An O atom (in C2H3O2; bonded to C) of reacted acetic acid (split into C2H3O2 (on Si) and H (on O)) on dried amorphous SiO<sub>2</sub> surface with strained, exposed Si and a free OH density of 1.4 nm⁻² (surface concentration Γ = 0.69 nm⁻²) was studied in r2SCAN ΔSCF on r2SCAN+rVV10 geometries (remark: its lab check passed, but had no case like this; one small patch, and a learned potential made the glass; the surface is metastable, as it has a lower form; other products may be lower), where its O 1s core-level binding energy (CLBE, from the surface's pre-adsorption vacuum level, aligned to one measured peak) equals 538.14 eV, its O 1s BE shift from the substrate signal equals -0.02 eV, its initial-state contribution to the O 1s core-level shift relative to the substrate peak equals -0.16 eV and its O 1s final-state shift vs. the substrate line equals 0.14 eV.